DFT results

[Ce(C₂H₃O₂)₂(OH)(H₂O)₃] (solvent: water), distorted dodecahedral, doublet, ligand bound by 4 carboxyl O; ligand, in any protonation state: acetate
functional: ωB97M-V/SMD//B3LYP-D4 with no outer waters
lowest Wiberg bond order from Ce to the ligand's carboxyl O: 0.27
highest Wiberg bond order from Ce to the ligand's carboxyl O: 0.32
Wiberg bond order from Ce to hydroxide: 0.80
lowest Wiberg bond order from Ce to water: 0.26
highest Wiberg bond order from Ce to water: 0.27